{"compound": "Sr2FeVO6", "space_group": "P4/mmm, no. 123", "system": "under 16 GPa pressure", "method": "DFT (PBE)", "magnetic moment [μ_B/atom]": 0.3}